At the r²SCAN+rVV10 level, a free-standing (110) film of 8 cation layers cut from monoclinic (P21/c) HfO2 (with 2 × (O replaced by 2 F) on each face per 38 Å² cell) (remark: not checked against measurements) shows a longitudinal surface stress along the 5.25 Å edge of the surface cell (negative if compressive) of -0.12 N/m, a τ_⊥ (surface stress normal to the 5.25 Å cell edge, tension positive) of -0.59 N/m and a shear surface stress along the 5.25 Å cell edge (absolute value) of 0.06 N/m.
According to DFT-PBEsol, Ti_6 on Si(111):CH3, one CH3 per outermost Si atom (minimum-energy configuration found, non-reacted with the surface) (remark: the same calculation in r2SCAN+rVV10 missed its lab check; may include a change of the surface itself; rests on an intact structure that is metastable against reacting with the surface) has an energy per metal atom referenced to the bulk phase of the metal of 2.40 eV, a binding energy per atom relative to free atoms (positive = bound) of 3.42 eV, a reaction energy for dissociation into adsorbed fragments of 4 and 2 atoms of 2.81 eV and a reaction energy for dissociation into adsorbed fragments of 3 and 3 atoms of 5.27 eV.